First-principles data

[a mean-field microkinetic model on r2SCAN+rVV10//rev-vdW-DF2 (worse than guessing on published processes)] ruthenium thermal ALD on the Ru(0001) surface by alternating Ru(CH2CHCHCH2)(CO)3 and H2 pulses, doses: 10 Pa for 2 s then 100 Pa for 10 s, with 5 s purges (remark: this model missed its lab check; the precursor already loosens a ligand as it lands; the model has no sink for the precursor's carbon, so any that stays limits growth; no growth of Ru, with solid C favoured; that may be false, as this functional puts deposition too far uphill): net Ru atom uptake per ALD cycle at 200 °C = 0.00 atoms/nm², net Ru atom uptake per ALD cycle at 300 °C = 0.00 atoms/nm²